First-principles data

1. cesium potassium indium fluoride CsK2InF4 [Cm]: r²SCAN formation energy -2.63 eV/atom
2. ordered Cs0.5Li0.5Br [Immm]: PET-OMAD-S (machine-learned potential) formation energy -1.78 eV/atom
3. cadmium metagermanate (CdGeO3) [C2/c]: mBEEF (remark: doubtful: it includes the strain energy of another functional's geometry) formation energy -1.67 eV/atom
4. ordered Ni2Cu2Al0.5In2.5 [Amm2]: PET-OMat-S (machine-learned potential) formation energy -0.05 eV/atom
5. ordered Sn0.5Si0.5O2 [P6_3mc]: HSE06 formation energy -2.12 eV/atom
6. ordered In0.25Al0.75As0.25Sb0.75 [Cm]: r²SCAN formation energy -0.31 eV/atom
7. titanium molybdenum aluminum nitride Ti5Mo3Al4N4 [P3m1]: HSE06 formation energy -0.88 eV/atom
8. intermetallic ZrAu [P4/mmm]: PBEsol formation energy -0.54 eV/atom
9. intermetallic Y3Au2Ag3 [P-62m]: TM (remark: doubtful: it includes the strain energy of another functional's geometry) formation energy -0.45 eV/atom
10. In6As5P [P31m]: r²SCAN formation energy -0.38 eV/atom
11. Pd2Au4InSn7 [P1]: PBEsol formation energy -0.29 eV/atom
12. MgLa2HfO6 [P21/c]: SevenNet-0 (machine-learned potential) formation energy -3.41 eV/atom
13. Pt5PdCo4Ni2 [Imm2]: r2SCAN+rVV10 (remark: doubtful: it includes the strain energy of another functional's geometry) formation energy -0.11 eV/atom
14. intermetallic Mn4RhCo3 [I4/mmm]: PBEsol formation energy 0.02 eV/atom
15. lanthanum copper aluminum silicide LaCuAlSi2 [I-4m2]: mBEEF (remark: doubtful: it includes the strain energy of another functional's geometry) formation energy -0.48 eV/atom
16. copper platinum fluoride CuPtF6 [R-3]: SevenNet-l3i5 (machine-learned potential) formation energy -1.44 eV/atom